Simulation summary

r2SCAN meta-GGA predicts that the (010) surface plane of InGa2N2As in Imm2, no. 44 (7.3 Å thick film) has an average DOS within approximately ±0.2 eV of the Fermi level of 0.132 states/eV per atom. DFT (PBEsol) predicts that a thin (100)-oriented layer of ScAgGa (thickness ≈ 9 Å, indexed as {11-20} in the underlying hexagonal cell, Au substituted for the outermost Ag) has an average DOS within approximately ±0.2 eV of the Fermi level of 0.750 states/eV per atom. DFT (PBEsol) predicts that the (110) surface plane of L21 TiMn2Al (8.3 Å thick film) (remark: doubtful) has an average DOS within approximately ±0.2 eV of the Fermi level of 0.945 states/eV per atom, a spin polarization P close to the Fermi level of -38.99 % and a largest atomic spin magnetic moment of 2.459 Bohr magnetons. HSE06 hybrid DFT gives the (101) surface plane of Hf5Ru4In in P4/mmm, no. 123 (9.4 Å thick film) an average DOS within approximately ±0.2 eV of the Fermi level of 0.456 states/eV per atom. DFT (PBEsol) gives the (100) surface of LaPdSb2 in P4/nmm (4.5 Å film) (remark: doubtful) an average DOS within approximately ±0.2 eV of the Fermi level of 0.575 states/eV per atom. DFT-LDA gives the (110) surface plane of ordered Ba0.8Sr0.2Zn in P4/mmm, no. 123 (11.2 Å thick film) an average DOS within approximately ±0.2 eV of the Fermi level of 0.736 states/eV per atom. WC predicts that the (100) surface plane of Ni2MnGa in I4/mmm, no. 139 (5.6 Å thick film) has an average DOS within approximately ±0.2 eV of the Fermi level of 0.654 states/eV per atom, a spin polarization P close to the Fermi level of -33.78 % and a largest atomic spin magnetic moment of 4.131 Bohr magnetons. r²SCAN+SOC gives the (101) surface of PtAl4Ge in P4/mmm (3.4 Å film) an average DOS within approximately ±0.2 eV of the Fermi level of 0.285 states/eV per atom. r2SCAN meta-GGA gives RuIrCuAl in P4mm, no. 99 an average DOS within approximately ±0.2 eV of the Fermi level of 0.799 states/eV per atom and a Fermi velocity averaged over the Fermi surface of 2.902 10⁵ m/s. vdW-DF2 predicts that RhCo2Ni in I4/mmm, no. 139 has an average DOS within approximately ±0.2 eV of the Fermi level of 1.328 states/eV per atom, a Fermi velocity averaged over the Fermi surface of 2.359 10⁵ m/s, a spin polarization P close to the Fermi level of -52.86 % and a largest atomic spin magnetic moment of 1.711 Bohr magnetons. BLYP predicts that the (101) surface plane of MoSi2-type Ti2Pd in I4/mmm, no. 139 (14.7 Å thick film) has an average DOS within approximately ±0.2 eV of the Fermi level of 0.966 states/eV per atom. r²SCAN+SOC gives the (11-20) surface plane of MgGa in P-6m2, no. 187 (9.5 Å thick film) (remark: doubtful) an average DOS within approximately ±0.2 eV of the Fermi level of 0.370 states/eV per atom. rVV10 gives a free-standing 2D crystal of PdTa2Te6 in C2/m, no. 12 (2 monolayers) an average DOS within approximately ±0.2 eV of the Fermi level of 0.288 states/eV per atom. AM05 gives the (100) surface plane of La2AlSi in P2_1/m, no. 11 (11.7 Å thick film) an average DOS within approximately ±0.2 eV of the Fermi level of 1.166 states/eV per atom. SG4 predicts that the (001) surface plane of ZrCoSi in Pnma, no. 62 (17.6 Å thick film) has an average DOS within approximately ±0.2 eV of the Fermi level of 0.818 states/eV per atom. DFT (PBEsol) gives the (110) surface of ZrNbMn2 in P4/mmm (8.7 Å film) an average DOS within approximately ±0.2 eV of the Fermi level of 0.995 states/eV per atom, a spin polarization P close to the Fermi level of -44.39 % and a largest atomic spin magnetic moment of 1.932 Bohr magnetons. SG4 gives the (110) surface plane of Ir3Pt in P4/mmm, no. 123 (7.7 Å thick film) an average DOS within approximately ±0.2 eV of the Fermi level of 1.315 states/eV per atom. HSE06 hybrid DFT predicts that the (100) surface of UBiTe in P4/nmm (6.5 Å film) has an average DOS within approximately ±0.2 eV of the Fermi level of 0.379 states/eV per atom, a spin polarization P close to the Fermi level of -3.38 % and a largest atomic spin magnetic moment of 2.632 Bohr magnetons. HSE06 hybrid DFT predicts that PdNiIn3 in P-3m1, no. 164 has an average DOS within approximately ±0.2 eV of the Fermi level of 0.258 states/eV per atom. r2SCAN meta-GGA predicts that the (100) surface of HfZr2N in Cmc21 (8.0 Å film) has an average DOS within approximately ±0.2 eV of the Fermi level of 0.774 states/eV per atom. HSE06 hybrid DFT gives the (0001) surface plane of Mg4PdZn2 in R-3m, no. 166 (7.2 Å thick film) (remark: doubtful) an average DOS within approximately ±0.2 eV of the Fermi level of 0.300 states/eV per atom. AM05 gives the (100) surface plane of BaAu3Ge in I4mm, no. 107 (9.5 Å thick film) an average DOS within approximately ±0.2 eV of the Fermi level of 0.457 states/eV per atom. r2SCAN meta-GGA predicts that a (010) film of PtCoGe (about 9 Å thick (on the ordered crystal's own axes)) has an average DOS within approximately ±0.2 eV of the Fermi level of 0.790 states/eV per atom. HSE06 hybrid DFT predicts that the (110) surface plane of TiNb2Mo3 in P4/mmm, no. 123 (6.7 Å thick film) (remark: doubtful) has an average DOS within approximately ±0.2 eV of the Fermi level of 0.711 states/eV per atom.